Simulation summary

Q: What does PBEsol give for Zn substituting for Al (site 1 of 5) in In2Al5As6Sb (Cm) (1 in 10)?
A: The substitution energy is 0.99 eV.

Task: estimate the r2SCAN result for CdSiP2 (I-42d).
Answer: volume 21.2 Å³ per atom

Q: What does optB88-vdW give for the (100) surface of TaNi4Ga (C2/m) (8.5 Å film)?
A: The workfunction is 4.55 eV.

Q: What does HSE06+D3(BJ) give for TiSnSe4 (titanium tin selenide) (P-3m1)?
A: The calculated width of the largest electronic gap close to E_F is 0.382 eV and the calculated energy gap between occupied and unoccupied states is 0.382 eV.

Task: estimate the r2SCAN result for Pb substituting for In in antiperovskite Sc3InN (Pm-3m) (1 in 7).
Answer: density of states within about 0.4 eV of the Fermi energy 0.480 states/eV per atom

Task: estimate the TM result for a V_O^0 center (next to 1 Al and 1 Zr) in Sr3ZrAl2O9 (strontium zirconium aluminum oxide) (P-3m1) (45 atoms/cell).
Answer: density of states within about 0.4 eV of the Fermi energy 0.434 states/eV per atom

Q: What does HSE06 give for a V_Zr^0 center (site 2 of 4) in HfZr4NbN6 (hafnium zirconium niobium nitride) (P3m1) (36 atoms/cell)?
A: The density of states within about 0.4 eV of the Fermi energy is 0.253 states/eV per atom.

Q: What does vdW-DF3-opt1 give for a sheet of WMoS3Se (Pmn21) (3 layers)?
A: The calculated minimum direct band gap is 1.085 eV.

Task: estimate the r2SCAN result for a V_In^0 center (next to 6 In and 8 Pd) in intermetallic IrPd3In4 (P4/mmm) (32 atoms/cell).
Answer: mean radial shift ⟨Δr⟩ of the defect's first neighbours (negative if inward) -0.015 Å and maximum displacement of a host atom from its unrelaxed position 0.110 Å

Task: estimate the r2SCAN result for O8SiTi3 (Immm) (remark: doubtful: the cell and its end members may not have kept one structure).
Answer: enthalpy of mixing ΔH_mix from the P42/mnm end members TiO2 and SiO2 47.77 meV per atom

Task: estimate the optPBE-vdW result for intermetallic Lu2Ni2In (100) (P4/mbm) (3.6 Å thin film) (remark: doubtful).
Answer: workfunction 3.17 eV

Task: estimate the PET-OMat-S (machine-learned potential) result for intermetallic Nb8Ni (100) (I4/mmm) (9.6 Å thin film).
Answer: surface energy σ 2.45 J m⁻²

Q: What does PET-OMAD-S (machine-learned potential) give for a Sb_Zr^0 center (17-fold site) in PSb3Zr5 (P63/mcm) (36-atom host supercell, chemical potentials taken from the elemental phases)?
A: The formation energy E_f is 3.47 eV.

Task: estimate the rVV10 result for a two-dimensional crystal of F8Ge2Sn (C2/m) (3L).
Answer: cleavage energy E_cl 0.30 J m⁻²

Task: estimate the PBEsol result for a V_Ti^0 center in intermetallic TiTa3 (P4/mmm) (32 atoms/cell).
Answer: density of states within about 0.4 eV of the Fermi energy 1.329 states/eV per atom

Q: What does PBEsol give for the (100) surface of Y3CTe (Cmcm) (7.6 Å film)?
A: The density of states within about 0.2 eV of the Fermi energy is 0.694 states/eV per atom.

Q: What does r2SCAN give for a (100)-oriented surface of Pd7CuAs2 (palladium copper arsenide) (I4/mmm) (7.9 Å thin film)?
A: The surface energy σ is 1.21 J m⁻².

Q: What does r2SCAN give for a Ca_Ba center (next to 6 Au and 12 Pt) in intermetallic Ba2Pt5Au5 (Pmmm) (substitution level 1/4)?
A: The substitution energy is 0.25 eV.

Q: What does LDA give for an Al_Sr^0 center in intermetallic SrCaAuAl (Amm2) (24 atoms/cell)?
A: The density of states within about 0.4 eV of the Fermi energy is 0.666 states/eV per atom.

Q: What does r2SCAN give for an Au_Cu center (14-fold site) in intermetallic WRuCu2Al6 (C2) (substitution level 1/6)?
A: The density of states within about 0.4 eV of the Fermi energy is 0.431 states/eV per atom.

Task: estimate the r2SCAN+D4 result for Sb2S2Te (R-3m).
Answer: CBM effective mass 0.16 m₀

Task: estimate the PBEsol result for intermetallic Ti2Pt2InBi (110) (I-42d) (6.6 Å thin film).
Answer: surface energy σ 1.61 J m⁻²

Task: estimate the rev-vdW-DF2 result for a neutral Ir vacancy in La8Ir3Te4Se (R-3m) (32-atom cell, from the pure elements) (remark: doubtful: it includes the strain energy of another functional's geometry).
Answer: formation energy E_f 1.67 eV

Q: What does HSE06 give for a neutral O vacancy (site 7 of 8) in LiV3O8 (P21/m) (48-atom cell)?
A: The calculated energy gap between occupied and unoccupied states is 0.000 eV, the net spin magnetic moment per cell is 2 μ_B and the highest spin moment of any atom is 1.102 μ_B.